DFT results

HSE06 run on GaAl5N6 (space group R3, No. 146) finished: calculated energy band gap = 5.12 eV
PBEsol run on ordered Hf0.5Zr0.5GeO4 (space group I-4m2, No. 119) finished: mass density = 6.475 g/cc, mean nearest-neighbour (NN) spacing = 1.810 Å, lattice parameter a = 6.675 Å, c lattice constant = 6.250 Å, mean Ge-site bond distance (CN = 4) = 1.749 Å
PBE run on TiMn3O6 (space group R3, No. 146) finished: maximum site-projected spin moment = 4.188 Bohr magnetons
GFN1-xTB (tight binding) run on InGaN2 (space group P3m1), +1.2% uniaxial strain along [0001] finished: V/N = 15.1 Å3/atom
PET-OMAD-S (machine-learned potential) run on Mg7Al (space group P-6m2) finished: ΔE_f = 0.02 eV/atom
SevenNet-0 (machine-learned potential) run on ordered Mg0.4Zn0.6O (space group R3m, No. 160), at 6 GPa finished: V/N = 11.8 Å3/atom
HSE06 run on ordered Ge0.2Si0.8 (space group R-3m, No. 166) finished: calculated minimum direct band gap = 1.939 eV
PBE run on FeNi2Sn3 (space group Cmmm, No. 65) finished: ΔE_f = -0.02 eV/atom
PBEsol run on Au4GaPb (space group R3, No. 146) finished: lattice parameter a = 5.460 Å, c lattice constant = 13.58 Å, mass density = 15.13 g/cc, mean nearest-neighbour (NN) spacing = 2.777 Å, min. Ga–1NN distance = 2.729 Å, largest Ga–ligand distance in the first coordination shell = 2.729 Å
PBE run on Na6Cl5Br (space group Cmmm, No. 65), -1.5% biaxial strain in the (010) plane (remark: doubtful) finished: direction-averaged hole mass m_h (harmonic mean) = 1.329 m0
PBEsol run on WTiO4 (space group Pmn21, No. 31), -1% biaxial strain in the (001) plane finished: calculated energy band gap = 0.00 eV
PBEsol run on ordered Sn0.375Ge0.375Si0.25 (space group Pmm2, No. 25), -1% uniaxial strain along [010] finished: V/N = 26.1 Å3/atom
PBE run on Li2ZrMoO6 (space group R3, No. 146) (remark: doubtful) finished: electron band mass = 1.55 m0
rev-vdW-DF2 run on PbTi2GeO6 (space group P4mm, No. 99) finished: V/N = 13.0 Å3/atom
PBEsol run on ScRh5 (space group P6/mmm, No. 191) finished: calculated energy band gap = 0.00 eV
PBE run on RuCoNiAl6 (space group P3m1, No. 156), on the lattice of RuCoNiSi6 finished: mean nearest-neighbour (NN) spacing = 2.351 Å, avg. 1NN shell distance (Al site) = 2.565 Å
PET-OMAD-S (machine-learned potential) run on AgCu2Sn (space group P-6m2, No. 187) finished: V/N = 17.3 Å3/atom
revPBE run on Sn3V2O8, two-dimensional (2D) nanosheet, +1.2% biaxial strain in its plane finished: electron band mass = 1.33 m0
vdW-DF-cx run on Na2Zn2CSe (space group P4mm), +2.4% uniaxial strain along [001] finished: electron band mass = 0.12 m0
PBE run on GeS2 (space group P6222) (remark: doubtful) finished: direction-averaged hole mass m_h (harmonic mean) = 1.389 m0
PBE run on Ni2B (space group I4/mcm), -1% biaxial strain in the (110) plane finished: (110) out-of-plane strain = 0.802 %
PBEsol run on ZrRuP (space group Pnma), +1% uniaxial strain along [001], other dimensions held finished: DOS within ~0.4 eV of E_F = 0.562 states/eV per atom, strain energy = 1.852 meV atom⁻¹, uniaxial stress (tension positive) = 3.776 GPa
GW (G0W0 from PBEsol) run on Sr2TiSnO6 (space group P4mm), +2.25% biaxial strain in the (001) plane finished: calculated minimum direct band gap = 5.071 eV
PBE run on cubic perovskite AlBiO3 finished: lattice parameter a = 3.793 Å, mass density = 8.639 g/cc, mean nearest-neighbour (NN) spacing = 2.054 Å; vs experiment: AlBiO3 (perovskite, R3c): density 8.201 g/cm³ (from unit-cell volume)